Calculated properties

Task: estimate the r²SCAN+rVV10 result for orthorhombic Hg$_{2}$CdS$_{3}$ (mercury cadmium sulfide) (Cmc2$_{1}$).
Answer: hole mass (along b) 0.86 m_e, hole mass (along a) 0.88 m_e and hole mass (along c) 1.3 m_e

Task: estimate the r²SCAN+U result for trigonal LaNiPuO$_{6}$ (lanthanum nickel plutonium oxide) (P-31c).
Answer: hole mass (in the ab plane) 5.5 m_e

Task: estimate the r²SCAN+rVV10 result for C16H9MnO6 (P-1).
Answer: hole mass (at 5° from b) 20 m_e

Q: What does r²SCAN+U give for CoAuO2 (P63/mmc)?
A: The hole mass (in the ab plane) is 0.48 m_e and the hole mass (along c) is 3.9 m_e.

Task: estimate the r²SCAN+rVV10 result for monoclinic BaYBSe$_{4}$ (P2$_{1}$/m).
Answer: hole mass (along b) 0.27 m_e, hole mass (at 2° from [101]) 1.9 m_e and hole mass (at 19° from [10−1]) 2.8 m_e

Task: estimate the r²SCAN+rVV10 result for trigonal Cd$_{2}$GeCl$_{6}$ (P-31m).
Answer: hole mass (in the ab plane) 1.7 m_e and hole mass (along c) 1.1 m_e

Q: What does r²SCAN+rVV10 give for KCu2HfBr8 (P-1)?
A: The hole mass (at 4° from c) is 3.6 m_e, the hole mass (at 24° from a) is 14 m_e and the hole mass (at 23° from the normal to the ac plane) is 17 m_e.

Task: estimate the r²SCAN+rVV10 result for orthorhombic Zr$_{2}$At$_{3}$Cl$_{3}$ (Amm2).
Answer: hole mass (along a) 0.092 m_e, hole mass (along b) 6.6 m_e and hole mass (along c) 7.5 m_e

Q: What does r2SCAN give for tetragonal LiBiPd$_{2}$O$_{4}$ (lithium bismuth palladium oxide) (P4/nmm)?
A: The hole mass (in the ab plane) is 1.1 m_e and the hole mass (along c) is 0.64 m_e.

Q: What does r2SCAN give for RbLuF4 (Cmcm)?
A: The hole mass (along a) is 25 m_e and the hole mass (along b) is 29 m_e.

Q: What does r2SCAN give for hexagonal gallium selenite (P6$_{3}$/m)?
A: The hole mass (in the ab plane) is 20 m_e and the hole mass (along c) is 6.8 m_e.

Q: What does r²SCAN+rVV10 give for rhombohedral Na$_{4}$YNp$_{3}$Se$_{8}$ (sodium yttrium neptunium selenide) (R-3m)?
A: The hole mass (in the ab plane) is 0.89 m_e and the hole mass (along c) is 28 m_e.

Q: What does r2SCAN give for orthorhombic RbSr$_{2}$IrO$_{5}$ (rubidium strontium iridium oxide) (Immm)?
A: The hole mass (along a) is 1.1 m_e, the hole mass (along b) is 26 m_e and the hole mass (along c) is 28 m_e.

Q: What does r2SCAN give for tetragonal NdBi$_{2}$O$_{4}$Cl (P4/mmm)?
A: The hole mass (in the ab plane) is 1.0 m_e and the hole mass (along c) is 1.8 m_e.

Q: What does r2SCAN give for Cs3Ag2O4 (Cmcm)?
A: The hole mass (along c) is 4.8 m_e and the hole mass (along a) is 46 m_e.

Task: estimate the r2SCAN result for Na2UHfN4 (P2/m).
Answer: hole mass (at 5° from a) 0.77 m_e, hole mass (along b) 0.93 m_e and hole mass (at 5° from the normal to the ab plane) 3.7 m_e

Task: estimate the r2SCAN result for tetragonal Zr$_{3}$Ni$_{4}$Bi$_{2}$Sb$_{2}$ (zirconium nickel bismuth antimonide) (I-42m).
Answer: hole mass (in the ab plane) 0.41 m_e

Task: estimate the r²SCAN+rVV10 result for triclinic C$_{16}$H$_{24}$N$_{6}$O$_{10}$ (P-1).
Answer: hole mass (at 2° from a) 3.0 m_e and hole mass (at 3° from b) 17 m_e

Task: estimate the r2SCAN result for orthorhombic CaReO$_{4}$Cl·2H$_{2}$O (Cmcm).
Answer: hole mass (along c) 9.4 m_e, hole mass (along b) 15 m_e and hole mass (along a) 25 m_e

Q: What does r²SCAN+rVV10 give for monoclinic NaCa$_{2}$LaSe$_{4}$ (sodium calcium lanthanum selenide) (P2/m)?
A: The hole mass (at 14° from [101]) is 0.66 m_e, the hole mass (at 13° from [10−1]) is 1.5 m_e and the hole mass (along b) is 1.8 m_e.

Task: estimate the r²SCAN+rVV10 result for monoclinic C$_{16}$H$_{12}$Cl$_{2}$O$_{3}$ (Cc).
Answer: hole mass (along c) 26 m_e

Task: estimate the r2SCAN result for trigonal KInSiF$_{6}$ (P312).
Answer: hole mass (in the ab plane) 3.2 m_e and hole mass (along c) 2.5 m_e

Task: estimate the r2SCAN result for monoclinic NaLiZn$_{2}$F$_{8}$ (sodium lithium zinc fluoride) (C2/m).
Answer: hole mass (at 4° from [101]) 6.1 m_e, hole mass (along b) 7.7 m_e and hole mass (along [10−1]) 16 m_e

Q: What does r2SCAN give for tetragonal K$_{4}$AuO$_{4}$ (potassium gold oxide) (I4/m)?
A: The hole mass (in the ab plane) is 14 m_e and the hole mass (along c) is 1.7 m_e.

Q: What does r²SCAN+rVV10 give for triclinic K$_{2}$BaBr$_{6}$ (potassium barium bromide) (P-1)?
A: The hole mass (at 3° from a) is 1.6 m_e, the hole mass (at 17° from [011]) is 14 m_e and the hole mass (at 7° from [01−1]) is 42 m_e.

Q: What does r²SCAN+U give for triclinic AgCr$_{2}$O$_{6}$ (silver chromium oxide) (P-1)?
A: The hole mass (at 3° from c) is 1.4 m_e, the hole mass (at 5° from [1−10]) is 7.1 m_e and the hole mass (at 20° from [110]) is 13 m_e.

Q: What does r²SCAN+rVV10 give for 12R-lead(II) iodide (R-3m)?
A: The hole mass (in the ab plane) is 1.3 m_e and the hole mass (along c) is 0.81 m_e.

Task: estimate the r²SCAN+rVV10 result for C16H18O3 (P21).
Answer: hole mass (at 7° from c) 3.3 m_e, hole mass (along b) 7.7 m_e and hole mass (at 7° from the normal to the bc plane) 28 m_e

Q: What does r2SCAN give for CaP2N4 (Cc)?
A: The hole mass (at 11° from the normal to the bc plane) is 0.53 m_e, the hole mass (along b) is 4.2 m_e and the hole mass (at 11° from c) is 7.6 m_e.

Q: What does r2SCAN give for tetragonal K$_{2}$BaAm$_{2}$O$_{7}$ (potassium barium americium oxide) (I4/mmm)?
A: The hole mass (in the ab plane) is 5.7 m_e and the hole mass (along c) is 31 m_e.

Q: What does r2SCAN give for trigonal Sr$_{2}$MgH$_{6}$ (strontium magnesium hydride) (P-3m1)?
A: The hole mass (in the ab plane) is 2.2 m_e and the hole mass (along c) is 0.33 m_e.

Q: What does r2SCAN give for monoclinic HfSnSi$_{2}$O$_{7}$ (C2)?
A: The hole mass (at 25° from the normal to the ab plane) is 1.2 m_e, the hole mass (along b) is 2.8 m_e and the hole mass (at 5° from [10−1]) is 19 m_e.